[hybrid DFT (HSE06)] CoNiF2Br2 in Pm: magnetization M = 0.83 μB/atom